DFT results

Compound; System; Theory; Remark; log10 of the forward rate constant from the adsorbed state (s⁻¹) at 250 °C
a-SiO2 (4.1 OH/nm²); "reaction Ru(chd)(CO)3 → Ru(chd)(CO)2* + CO (Ru(chd)(CO)3 = tricarbonyl(1,3-cyclohexadiene)ruthenium) at a full inhibitor layer of bis(dimethylamino)dimethylsilane (bound by SiMe2(NMe2)2 + H* → SiC4H12N* + C2H7N; 2.1 per nm²), 1.45 nm² cell, gas at 10 Pa"; transition-state theory on ωB97M-V//r2SCAN+rVV10; "not checked against measurements; one patch of a glass that a learned potential made; the slab has a lower form; with estimated vibrations"; -4.6